Compound	Case	Functional	C-H distance in the transition state (breaking bond) [Å]	Magnitude of the transition state's imaginary frequency (rigid slab) [cm-1]	Net Bader charge on the adsorbate in the transition state [e]	Zero-point correction to the forward barrier [eV]
H-transfer step from adsorbed CCCH₂CH₂CHO to the Ir(100) surface, CCCH₂CH₂CHO* → CCCH₂CH₂CO* + H*	-	rev-vdW-DF2	1.39	288	-0.89	-0.06
reaction Rh(acac)(cod)* → Rh(CH3C(O)CHC(CH2)O)(cod)* + H* on Rh(111) precovered with 5.1 O per nm²	1.57 nm² cell, acac: acetylacetonate, cod: 1,5-cyclooctadiene	rev-vdW-DF2	1.45	725	0.01	-0.13